Calculated properties

SG4 predicts that C$_{18}$H$_8$N$_4$O$_2$ in C2/m, no. 12 (under 1 GPa pressure) has a hole mass (harmonic mean over directions) of 1.787 m_e.